DFT results

When a native Zr interstitial (Zr_i) in monoclinic O2Zr (charge +3, spin 1/2, about C1 symmetry, nucleus: Zr with 7 O at 2.01 to 2.36 Å and 1 Zr at 2.57 Å, 2.57 Å from the atom with the most spin) is calculated with PBEsol on HSE06 geometries (remark: hardly checked against measurements for such a metal; the orbital term is left out, and may be large; the isotropic part lacks core polarization), the axial ⁹¹Zr hyperfine coupling b (A∥ = a + 2b) is -16.6 MHz. When Ga on Hf's site in HfZrO4 (space group Pc) (polar orthorhombic phase, Hf and Zr in alternate (001) planes, charge 0, spin 1/2, about C1 symmetry, nucleus: Zr with 7 O at 2.01 to 2.36 Å, 2.36 Å from the atom with the most spin) is calculated with r²SCAN on HSE06 geometries (remark: a lower, rearranged state exists; the isotropic part lacks core polarization; in a test radical the isotropic part was over 25% off the all-electron value), the axial ⁹¹Zr hyperfine coupling b (A∥ = a + 2b) is 0.27 MHz.